{"formula": "gas-phase dissociative ionization e⁻ + Mo(NtBu)2(OH) → Mo(NtBu)2 + OH⁺ + 2 e⁻", "xc": "ωB97M-V//ωB97X-D3(BJ)", "remark": "not checked against measurements; a ground state's spin is unsure", "thermochemical threshold energy at 0 K [eV]": 17.80}
{"formula": "Si(100)-p(2×2) (clean, buckled dimers)", "case": "N atom (bonded to 2 C and Al) of intact adsorbed Al(NMe2)3, adsorbed at an areal density of 0.85/nm²", "xc": "r2SCAN on r2SCAN+rVV10 geometries", "Bader charge of N (ground state) [e]": -1.52, "Bader charge of N (with the core hole, counting its charge) [e]": -1.31, "adsorbate's gain of Bader electrons with the core hole (which overstates the charge transfer)": 0.28}
{"formula": "gas-phase reaction Al(N(CH3)2)(CH3)2 → Al(CH3N)(CH3)2 + CH3", "xc": "ωB97M-V//PBE0-D3(BJ)", "remark": "not checked against measurements", "reaction enthalpy at 298 K [kJ/mol]": 364.7}
{"formula": "gas-phase dissociative ionization e⁻ + CF3OCF=CF2 → CF2CFO + CF3⁺ + 2 e⁻", "case": "parent molecule: perfluoro(methyl vinyl ether)", "xc": "B2GP-PLYP-D3(BJ)//ωB97X-D3(BJ)", "remark": "this method's mean absolute error is over its lab check's limit", "thermochemical threshold energy at 0 K [eV]": 11.32}
{"formula": "electron-impact dissociative attachment of HfCl3(OSiH3) gas forming HfCl2(OSiH3) and Cl⁻", "xc": "CCSD(T)//ωB97X-D3(BJ)", "remark": "not checked against measurements", "thermochemical threshold energy at 0 K [eV]": 1.74}
{"formula": "amorphous In-Ga oxide (In:Ga = 3:1)", "case": "Ga atom (bonded to 5 O at 1.84 to 2.07 Å), defect-free, quenched sample 2", "xc": "r2SCAN", "remark": "such values missed their lab check; a learned potential made the glass", "quadrupole coupling C_Q of ⁷¹Ga [MHz]": -15.4, "field-gradient asymmetry η": 0.63}
{"formula": "amorphous gallium zinc oxide with an atomic Ga:Zn ratio of 1:5", "case": "Zn atom (bonded to 4 O; 3.22 Å from the defect) at an O vacancy (charge 0; the missing O was bonded to 1 Ga and 2 Zn; nearest metals Ga at 1.6 Å, Zn at 1.6 Å, Zn at 1.7 Å, Zn at 3.2 Å and Ga at 3.3 Å)", "xc": "HSE06 on r2SCAN geometries", "remark": "such values missed their lab check; a learned potential made the glass", "quadrupole coupling C_Q of ⁶⁷Zn [MHz]": 28.5}
{"formula": "amorphous InGaZnO4 (cooled at 3 K/ps)", "case": "In atom (bonded to 5 O; 3.98 Å from the defect) at an O vacancy (charge 0; the missing O was bonded to 2 In, 1 Ga and 1 Zn; nearest metals Zn at 1.5 Å, In at 1.9 Å, Ga at 2.1 Å, In at 3.0 Å and Ga at 3.6 Å)", "xc": "HSE06 on r2SCAN geometries", "remark": "such values missed their lab check, which had only other elements; a learned potential made the glass; includes a lasting rearrangement of the glass", "quadrupole coupling C_Q of ¹¹⁵In [MHz]": 357}
{"formula": "a single Cu adatom at a B step (with a triangular microfacet) of Cu(111)", "xc": "RPBE", "remark": "the same calculation in r2SCAN+rVV10 missed its lab check on barriers", "hopping barrier on the upper terrace [eV]": 0.053, "hopping barrier along the step's foot [eV]": 0.293, "barrier for descending the step by a hop, from its upper edge [eV]": 0.401, "Ehrlich-Schwoebel barrier by a hop (descent saddle less terrace saddle) [eV]": 0.333, "barrier for descending the step by exchange, from its upper edge [eV]": 0.220, "Ehrlich-Schwoebel barrier by exchange (descent saddle less terrace saddle) [eV]": 0.151}
{"formula": "rock salt-type AlN:In (8.33% of cations)", "case": "zero stress, one Al44In4N48 special quasirandom structure (SQS)", "xc": "r2SCAN", "remark": "not checked against measurements", "lattice constant a [Å]": 4.105}
{"formula": "TiO2:Al,Ta (rutile, 1 Al_Ti + 1 Ta_Ti in 8 f.u.)", "case": "lowest-energy arrangement considered, (101) film with in-plane lattice parameters fixed to those of MoO2, SG P1, axes as in ideal rutile", "xc": "PBEsol on r2SCAN+rVV10 geometries", "remark": "not checked against measurements; for one orientation of the dopants", "mean Born effective charge of Ti along a [e]": 5.08, "mean Born effective charge of Ti along b [e]": 5.36, "mean Born effective charge of Ti along c [e]": 6.82, "mean Born effective charge of Al along a [e]": 3.42, "mean Born effective charge of Al along b [e]": 3.71, "mean Born effective charge of Al along c [e]": 4.29}
{"formula": "wurtzite GaN", "sg": "P63mc", "case": "P on Ga's site, charge +2, C3v symmetry, local vibrational mode: the 2nd highest of 5, mainly a stretch of N-P, degenerate", "xc": "PBEsol at r2SCAN's lattice", "harmonic wavenumber [cm-1]": 778}
{"formula": "monoclinic HfO2", "case": "N_O–N_O center, charge -1, spin 1/2, on the O site with 4 Hf at a mean 2.20 Å and the O site with 4 Hf at a mean 2.20 Å, about Ci symmetry, nucleus: Hf with 6 O at 2.04 to 2.26 Å and 1 N at 2.17 Å, 2.17 Å from the atom with the most spin, mean of 2 alike", "xc": "r2SCAN on HSE06 geometries", "remark": "this charge is never the stable one", "net spin on the atom (in its Voronoi cell) [electrons]": 0.008}
{"formula": "SiPh(OMe)3 adsorbed on dried amorphous SiO2, with strained, exposed Si and 1.4 free OH per nm²", "case": "non-dissociative adsorption, θ = 0.69 nm⁻²", "xc": "r2SCAN+rVV10", "remark": "one small patch, and a learned potential made the glass; the surface is metastable, as it has a lower form; at best metastable, as a reacted form is lower in r2SCAN+rVV10", "shortest bond from adsorbate O to surface Si [Å]": 1.83, "shortest hydrogen bond (O-H···O, from the surface's H to the acceptor) [Å]": 1.90, "largest change in Si-O bond length on adsorption [Å]": 0.090, "largest change in C-O bond length on adsorption [Å]": 0.058, "largest change in Si-C bond length on adsorption [Å]": -0.012}
{"formula": "interstitial C at the Σ = 51 asymmetric grain boundary (1 -4 0)/(-10 -2 7) (48.9°) in bcc-Mo", "case": "rank 37 among 123 sites, lowest MLIP energy first, solute density 0.81 nm⁻²", "xc": "LAK + Landauer transport", "remark": "the same calculation in r2SCAN missed its lab check on pure metals' clean boundaries; the solute changed the boundary's structure", "specific resistance added to the clean boundary's [fΩ m²]": -0.053, "specific resistance [fΩ m²]": 1.01, "mean electron reflection probability (incident from the (1 -4 0) grain) [%]": 55.3, "mean electron reflection probability (incident from the (-10 -2 7) grain) [%]": 53.1, "Landauer conductance per area [×10¹⁵ S/m²]": 0.5350}
{"formula": "atomic O on the Pd(111) surface", "case": "1.7 O atoms/nm², most stable site", "xc": "rev-vdW-DF2", "largest displacement of a host atom [Å]": 0.07, "strain energy of the host lattice [eV]": 0.10}
{"formula": "gas-phase protolysis CoCp(CO)2 + HCOOH → Co(HCOO)(CO)2 + CpH", "xc": "transition-state theory with Eckart tunneling on PW6B95-D3(BJ)//ωB97X-D3(BJ)", "remark": "the same calculation in ωB97M-V missed its lab check on rates; needs a change of spin, so may be far slower", "log10 of the rate constant in cm³ molecule⁻¹ s⁻¹ (100 °C, triplet path, high-pressure limit)": -22.6, "log10 of the rate constant in cm³ molecule⁻¹ s⁻¹ (200 °C, triplet path, high-pressure limit)": -20.7, "log10 of the rate constant in cm³ molecule⁻¹ s⁻¹ (300 °C, triplet path, high-pressure limit)": -19.4, "log10 of the rate constant in cm³ molecule⁻¹ s⁻¹ (400 °C, triplet path, high-pressure limit)": -18.5}
{"formula": "fluorinated rutile SnO2(110), with 9.3 F per nm²", "case": "reaction SnH2* + F* + SiH4(g) → SnH3* + SiH3F(g) at a top Sn atom (originally bonded to 5 O and 1 F), 1.29 nm² cell", "xc": "HSE06-D3(BJ)//r2SCAN+rVV10", "remark": "not checked against measurements; a state may be metastable; sensitive to the slab's thickness", "reaction energy of the ligand's uptake [eV]": 1.01}
{"formula": "wurtzite GaN with 16.7% In on the cation sublattice", "case": "(0001) film, in-plane biaxial strain -1%, a single quasi-random Ga40In8N48 configuration", "xc": "r2SCAN+rVV10", "remark": "not checked against measurements", "longitudinal sound speed along c at open circuit [km/s]": 7.77}
{"formula": "rutile (TiO2)", "case": "Y_Ti center", "xc": "HSE06", "remark": "the host's gap is unsure; not checked against measurements", "transition level above valence band (+1/-1) [eV]": 0.66, "transition level below conduction band (+1/-1) [eV]": 2.75}
{"formula": "MeOH adsorbed on bare β-Si3N4(0001)", "case": "coverage 0.67 per nm², reacted: split into CH3O (on Si) and H (on N), 1 O-H bond opened", "xc": "r2SCAN+rVV10", "remark": "not checked against measurements; the surface is metastable, as it has a lower form", "reactive adsorption energy from the gas (negative if exothermic) [eV]": -3.98}
{"formula": "gas-phase reaction CoCp(C2H4)2 + H2 → CoH(C2H4)2 + CpH", "xc": "CCSD(T)//PBE0-D3(BJ)", "remark": "not checked against measurements; a ground state's spin is unsure; a large T1 diagnostic", "reaction enthalpy at 298 K [kJ/mol]": 227.7}
{"formula": "CsCl-type RuAl Σ3 (112)[1-10] symmetric tilt boundary with Co replacing Ru", "case": "solute concentration per unit boundary area: 1.15 nm⁻²", "xc": "PBEsol", "remark": "the functionals differ on the solute's moment", "magnetic moment of the Co solute [μB]": 0.81}
{"formula": "Mg-for-Si substitution at the (110) twin boundary of MnP-structure NiSi", "case": "solute concentration per unit boundary area: 1.47 nm⁻²", "xc": "LAK + Landauer transport", "remark": "the same calculation in r2SCAN missed its lab check on pure metals' clean boundaries; may not be converged", "specific resistance added to the clean boundary's [fΩ m²]": 0.12, "specific resistance [fΩ m²]": 1.31, "mean electron reflection probability [%]": 44.0, "Landauer conductance per area [×10¹⁵ S/m²]": 0.3359}